Q: What does r2SCAN+rVV10 give for C2H6 on unpassivated, bare Rh(111) (coverage 1.01 × 10¹⁴ cm⁻², molecular state)?
A: The shortest H-Rh bond length between adsorbate and surface is 2.24 angstrom, the maximum change in C–H bond length upon adsorption is 0.018 angstrom and the largest change in d(C–C) from the free to the adsorbed molecule is -0.006 angstrom.